At the DFT-r2SCAN level, potassium copper cobalt oxide (K2CuCoO4) (I-4) shows a formation energy of -1.3 eV per atom.